Simulation summary

[DFT (r2SCAN)] Mn2AlSi (space group I4mm): density = 5.379 g/cm³, mean distance to the nearest neighbour = 2.395 Å, lattice constant a = 2.700 Å, lattice constant c = 13.97 Å, mean distance from the Si site to its 10 nearest neighbours = 2.586 Å
[MS-PBEl] SnTaS3Se (space group P3m1): density of states within about 0.2 eV of the Fermi level = 0.343 states/eV per atom
[mBEEF] Hf2Mn3Ga (space group R-3m), -0.5% biaxial strain in the (0001) plane: density of states within about 0.2 eV of the Fermi level = 0.804 states/eV per atom, energy relative to the unstrained cell = 1.152 meV/atom, mean in-plane stress, positive in tension = -2.114 GPa
[rVV10] TiPdPtTe3Se3 (space group R3): highest zone-centre vibration of the computed cell = 237.8 cm⁻¹
[MS2] BaZnGa (space group P63/mmc): theoretical band gap = 0.00 eV
[DFT (PBEsol)] Ti2FeSn3 (space group Cmmm) (remark: not the ground state): energy of formation = -0.20 eV per atom
[PBE0@PBE] KNO3-III: theoretical band gap = 5.97 eV
[DFT (r2SCAN)] ordered Ga0.75Al0.25P0.5As0.5 (space group Pmm2), at 1.5 GPa (remark: without LO-TO splitting): top optical phonon = 436 cm⁻¹
[DFT (PBEsol)] ordered Sn0.1Ge0.3Si0.6 (space group I-4m2), -1% uniaxial strain along [110]: volume = 21.9 Å³ per atom
[hybrid DFT (HSE06)] RbIrS2 (space group R-3m), on the lattice of KIrS2: theoretical smallest direct gap = 2.524 eV
[DFT (PBEsol)] Sc2AgZn (space group P4/mmm): lowest optical phonon at the zone centre (negative if imaginary) = 98.74 cm⁻¹, resistivity from phonons at 300 K (in the basal plane) = 29.49 μΩ cm, resistivity from phonons at 300 K (along c) = 44.88 μΩ cm, electron-phonon coupling constant λ = 0.314, electrons' mean free path at 300 K = 4.608 nm
[hybrid DFT (HSE06)] Sn3SiGe4 (space group Amm2): volume = 26.9 Å³ per atom
[DFT (r2SCAN)] ordered In0.5Al0.25Ga0.25As0.5Sb0.5 (space group Pm), +3% biaxial strain in the (001) plane, other dimensions held (remark: without LO-TO splitting): top optical phonon = 307 cm⁻¹
[hybrid DFT (HSE06)] Sb4AlNAs4 (space group I-4), -0.5% uniaxial strain along [110]: energy relative to the unstrained cell = 0.077 meV/atom, uniaxial stress, positive in tension = -0.201 GPa
[SevenNet-0 (machine-learned potential)] Ir3Ga2Al (space group P4/mmm): lowest optical phonon at the zone centre (negative if imaginary) = 41.12 cm⁻¹
[WC] Sc6Se5S (space group P-62m): theoretical band gap = 0.00 eV